DFT results

With DFT-PBEsol, we obtain for N2OZr2 (C2/m, no. 12) (+3% equibiaxial strain in (100)) a mean atomic volume of 12 Å³/atom.
With PBEsol+D3(BJ), we obtain for AsBaCdF (P4/nmm, no. 129) a mean atomic volume of 22 Å³/atom.
With DFT (LDA), we obtain for Co3NiPt2 (P3m1, no. 156) an average DOS within approximately ±0.2 eV of the Fermi level of 1.079 states/eV per atom, a spin polarization near EF of -65.36 % and a largest single-site spin moment (m_max) of 1.844 Bohr magnetons.
With DFT-PBEsol, we obtain for AgCu7 (P-6m2, no. 187) (at 9 gigapascals) a calculated E_gap of 0.0 eV.